PtPdSi2 (space group Pmc21, orthorhombic), (010)-oriented surface, 12.2 Å film; MACE-MPA-0 (machine-learned potential); surface energy 1.75 J/m²